First-principles data

Calculations on the gas-phase reaction [Y(OEt)3]2 → 2 Y(OEt)3 with a collision-limit estimate on PBE0-D3(BJ) (remark: not checked against measurements) yield a log10 of the upper limit to the high-pressure-limit rate constant (s⁻¹) at 200 °C of -5.9, a log10 of the upper limit to the high-pressure-limit rate constant (s⁻¹) at 300 °C of -0.8 and a log10 of the upper limit to the high-pressure-limit rate constant (s⁻¹) at 400 °C of 2.8.